Computed values

[TASK] C dangling bond (backed by three Si, a C adatom on the hollow site) with added H near the interface of SiO2 on the polar faces of 4H-SiC (model 3), 0.4 Å into the amorphous SiO2 from interface 1, the Si face, (0001), of 4H-SiC against SiO2 (remark: one site in one model; shallow levels aren't counted; a lower structure may be missing): stable charge state across the 4H-SiC band gap = 0.00 e